TiN(100) (bare) versus OH-terminated a-SiO2 at 4.1 per nm², initial uptake of MoOCl4 after the inhibitor acetylacetone (enol) (100 Pa; a full layer wherever it stays), at 10 Pa precursor
functional: transition-state theory on r2SCAN+rVV10 (no better than guessing on published processes)
remark: this method missed its lab check on sticking probabilities; first steps on ideal surfaces, not a film's selectivity; one patch of a glass that a learned potential made; the limits are for a further step that takes 1 s or no time; the slab has a lower form; this approach missed its lab check on selectivity; uptake on TiN(100) may be too high
lower bound of log10 of the TiN(100)-to-SiO2 uptake-rate ratio at 550 °C: -2.9
upper-bound log10 uptake-rate ratio TiN(100)/SiO2 at 550 °C: 2.3